Calculated properties

Formula & Symmetry & Case & Theory & Result \\
\hline
orthorhombic La$_3$FeC$_3$ & #63 & (001) slab, 5.4 Å slab & GGA-PBEsol & avg. NN distance r$_{NN}$ 2.086 Å; film thickness (nucleus to nucleus) 2.926 Å; smallest interatomic separation 1.779 Å \\
Na2Li2PbSb2 & R-3m & (10-11) surface, 8.4 Å film & HSE & avg. NN distance r$_{NN}$ 2.855 Å; film thickness (nucleus to nucleus) 6.335 Å; smallest interatomic separation 2.679 Å \\
tetragonal Ti$_3$RuPd$_4$ & #123 & (110) slab, 4.5 Å slab & r²SCAN & avg. NN distance r$_{NN}$ 2.506 Å; film thickness (nucleus to nucleus) 2.197 Å; smallest interatomic separation 2.480 Å \\
orthorhombic HfZr$_3$NbN$_5$ & #44 & (010) slab, 6.8 Å slab & r²SCAN & avg. NN distance r$_{NN}$ 2.191 Å; film thickness (nucleus to nucleus) 4.749 Å; smallest interatomic separation 2.030 Å \\
cubic LaScGa$_2$ & #225 & (110) slab, 5.0 Å slab & r²SCAN & avg. NN distance r$_{NN}$ 2.896 Å; film thickness (nucleus to nucleus) 3.706 Å; smallest interatomic separation 2.626 Å \\
orthorhombic Ru$_3$Rh$_2$CoAl$_6$ & #71 & (001) slab, 12.5 Å slab & r²SCAN & avg. NN distance r$_{NN}$ 2.521 Å; film thickness (nucleus to nucleus) 10.36 Å; smallest interatomic separation 2.494 Å \\
orthorhombic BaEr$_2$NiO$_5$ & #71 & (100) slab, 3.7 Å slab & GGA-PBEsol & avg. NN distance r$_{NN}$ 2.136 Å; film thickness (nucleus to nucleus) 2.705 Å; smallest interatomic separation 2.010 Å \\
rhombohedral ordered MgSe$_{0.5}$Te$_{0.5}$ & #166 & (11$\bar{2}$0) slab, 12.1 Å slab & HSE & avg. NN distance r$_{NN}$ 2.657 Å; film thickness (nucleus to nucleus) 10.91 Å; smallest interatomic separation 2.575 Å \\
Ni6Zn2N & Fm-3m & (111) surface, 16.6 Å film & r²SCAN & avg. NN distance r$_{NN}$ 2.002 Å; film thickness (nucleus to nucleus) 14.97 Å; smallest interatomic separation 1.818 Å \\
rhombohedral NbSn$_2$S$_6$ & #148 & 2D form, 2 ML & r2SCAN+D3(BJ) & avg. NN distance r$_{NN}$ 2.466 Å; separation of the outermost nuclei along the surface normal 8.695 Å; mean spacing of neighbouring layers 5.846 Å \\
rhombohedral KScSe$_2$ & #160 & (11$\bar{2}$0) slab, 13.8 Å slab & HSE & avg. NN distance r$_{NN}$ 2.782 Å; film thickness (nucleus to nucleus) 13.01 Å; smallest interatomic separation 2.543 Å \\
monoclinic RuTlOCl$_4$ & #12 & 2D form, 1-layer slab & r2SCAN+rVV10 & avg. NN distance r$_{NN}$ 2.305 Å; separation of the outermost nuclei along the surface normal 3.268 Å; unit-cell edge length a 3.659 Å; b 7.044 Å \\
rhombohedral MgNi$_2$Cu$_3$ & #166 & (0001) slab, 12.5 Å slab & r²SCAN & avg. NN distance r$_{NN}$ 2.473 Å; film thickness (nucleus to nucleus) 11.19 Å; smallest interatomic separation 2.428 Å \\
CsTlCu2Cl4 & I222 & (100) surface, 11.1 Å film & r²SCAN & avg. NN distance r$_{NN}$ 2.422 Å; film thickness (nucleus to nucleus) 9.789 Å; smallest interatomic separation 2.109 Å \\
orthorhombic BaCd$_2$ & #74 & (110) slab, 4.4 Å slab & r²SCAN & avg. NN distance r$_{NN}$ 3.100 Å; film thickness (nucleus to nucleus) 3.115 Å; smallest interatomic separation 2.947 Å \\
orthorhombic LaPd$_2$Au & #51 & (001) slab, 13.7 Å slab & r²SCAN & avg. NN distance r$_{NN}$ 2.761 Å; film thickness (nucleus to nucleus) 12.04 Å; smallest interatomic separation 2.671 Å \\